First-principles data

When an In atom (bonded to 6 O; to 5 O without the defect; 3.71 Å from the defect) at an O vacancy with one H 3.4 Å away (charge -1; as H on metal; the missing O was bonded to 3 In and 1 Zn; the metals nearest to the vacant site are In at 1.7 Å, In at 2.0 Å, In at 2.4 Å, In at 2.5 Å and Zn at 3.7 Å) in amorphous indium-zinc oxide (5:1 In:Zn) is calculated with LAK on r²SCAN geometries (remark: such values missed their lab check, which had only other elements; a learned potential made the glass; the structure isn't a minimum in HSE06; it may ionize in a larger cell; metals trap two of the electrons, and in HSE06 such forms are almost never as stable as charge +1), the QCC C_Q for In-115 is -333 MHz.
We ran HSE06 on r²SCAN geometries on an In atom (bonded to 4 O; to 5 O without the defect; 2.79 Å from the defect) at an O vacancy holding two H (charge 0; as two H on metals; the missing O was bonded to 3 In and 1 Ga; nearest metals Ga at 1.9 Å, In at 2.3 Å, In at 2.4 Å, In at 2.8 Å and Zn at 3.3 Å) in underdense amorphous InGaZnO₄ of density 5.53 g/cm³ (remark: such values missed their lab check, which had only other elements; a learned potential made the glass; includes a lasting rearrangement of the glass) and found that its QCC C_Q for In-115 is -231 MHz.
When an In atom (bonded to 5 O; to 6 O without the defect; 2.10 Å from the defect) at an O vacancy with one H 3.3 Å away (charge -1; as H on metal; the missing O was bonded to 3 In and 1 Zn; the metals nearest to the vacant site are In at 1.7 Å, In at 2.1 Å, In at 2.5 Å, In at 2.7 Å and Zn at 3.7 Å) in amorphous indium gallium zinc oxide with an atomic ratio of In:Ga:Zn = 3:1:2 is calculated with HSE06 on r²SCAN geometries (remark: such values missed their lab check, which had only other elements; a learned potential made the glass; it may ionize in a larger cell; metals trap two of the electrons, and in HSE06 such forms are almost never as stable as charge +1; the sign means little, as η is near 1), the QCC C_Q for In-115 is 214 MHz.
We ran HSE06 on r²SCAN geometries on an In atom (bonded to 6 O; 3.83 Å from the defect) at an O vacancy with one H 2.8 Å away (charge -1; as H on metal; the missing O was bonded to 2 In and 2 Ga; the metals nearest to the vacant site are In at 1.8 Å, Ga at 1.9 Å, In at 2.2 Å, Ga at 2.5 Å and Ga at 3.6 Å) in amorphous In-Ga oxide (In:Ga = 2:1) (remark: such values missed their lab check, which had only other elements; a learned potential made the glass; metals trap two of the electrons, and in HSE06 such forms are almost never as stable as charge +1; includes a lasting rearrangement of the glass) and found that its QCC C_Q for In-115 is -245 MHz.
We ran HSE06 on r²SCAN geometries on an In atom (bonded to 5 O; 3.80 Å from the defect) at interstitial H (charge +1; as a hydroxyl; nearest metals In at 2.5 Å, In at 2.7 Å, In at 2.9 Å, In at 3.0 Å and In at 3.1 Å) in amorphous indium-gallium oxide (3:1 In:Ga) (remark: such values missed their lab check, which had only other elements; a learned potential made the glass) and found that its QCC C_Q for In-115 is -261 MHz.
We ran HSE06 on r²SCAN geometries on an In atom (bonded to 6 O; 2.61 Å from the defect) at two interstitial H from a split H2 (charge 0; as one H on metal and a hydroxyl; the metals nearest to either H are Zn at 1.7 Å, Zn at 2.0 Å, In at 2.5 Å, In at 2.6 Å and In at 2.6 Å) in amorphous indium gallium zinc oxide with an atomic ratio of In:Ga:Zn = 5:1:3 (remark: such values missed their lab check, which had only other elements; a learned potential made the glass; the sign means little, as η is near 1) and found that its QCC C_Q for In-115 is 171 MHz.
When an In atom (bonded to 6 O at 2.12 to 2.28 Å) in a-In₂O₃ (defect-free, quenched sample 7) is calculated with r²SCAN (remark: such values missed their lab check, which had only other elements; a learned potential made the glass), the QCC C_Q for In-115 is 199 MHz and the ηQ is 0.61.
We ran LAK on r²SCAN geometries on an In atom (with a share of the trapped electrons; neighbours O at 2.19, 2.21, 2.26, 2.29 and 2.44 Å; nearest metal Ga at 2.58 Å; 2.74 Å from the defect) at interstitial H (charge -1; as a hydroxyl; nearest metals Ga at 2.4 Å, In at 2.7 Å, Ga at 2.8 Å, Ga at 3.1 Å and Ga at 3.2 Å) in amorphous indium-gallium oxide (1:2 In:Ga) (remark: such values missed their lab check, which had only other elements; a learned potential made the glass; metals trap two of the electrons, and in HSE06 such forms are almost never as stable as charge +1; includes a lasting rearrangement of the glass) and found that its QCC C_Q for In-115 is -190 MHz and its ηQ is 0.74.
We ran LAK on r²SCAN geometries on an In atom (bonded to 5 O and 1 H; to 5 O without the defect; 1.87 Å from the defect) at interstitial H (charge -1; as H on metal; nearest metals Zn at 1.7 Å, In at 1.9 Å, Zn at 2.2 Å, Zn at 3.3 Å and Zn at 3.3 Å) in amorphous In-Ga-Zn oxide (In:Ga:Zn = 5:1:6) (remark: such values missed their lab check, which had only other elements; a learned potential made the glass; usually not the lowest form at this charge) and found that its QCC C_Q for In-115 is 265 MHz.
When an In atom (bonded to 6 O; 2.92 Å from the defect) at interstitial H (charge +1; as a hydroxyl; nearest metals Zn at 2.2 Å, In at 2.6 Å, In at 2.7 Å, In at 2.7 Å and In at 2.9 Å) in amorphous indium-zinc oxide (1:1 In:Zn) is calculated with HSE06 on r²SCAN geometries (remark: such values missed their lab check, which had only other elements; a learned potential made the glass), the QCC C_Q for In-115 is 195 MHz.
We ran HSE06 on r²SCAN geometries on an In atom (bonded to 6 O; 2.60 Å from the defect) at interstitial H (charge -1; as a hydroxyl; nearest metals Ga at 2.3 Å, Ga at 2.6 Å, In at 2.6 Å, In at 2.9 Å and Ga at 3.1 Å) in amorphous indium-gallium oxide (1:1 In:Ga) (remark: such values missed their lab check, which had only other elements; a learned potential made the glass; metals trap two of the electrons, and in HSE06 such forms are almost never as stable as charge +1; includes a lasting rearrangement of the glass) and found that its QCC C_Q for In-115 is 280 MHz.
We ran LAK on r²SCAN geometries on an In atom (bonded to 5 O; to 6 O without the defect; 2.51 Å from the defect) at an O vacancy holding one H (charge +1; as H on metal; the missing O was bonded to 4 In and 1 Zn; nearest metals Zn at 2.1 Å, In at 2.3 Å, In at 2.3 Å, In at 2.5 Å and In at 2.7 Å) in amorphous In-Zn oxide (In:Zn = 2:1) (remark: such values missed their lab check, which had only other elements; a learned potential made the glass) and found that its QCC C_Q for In-115 is -282 MHz.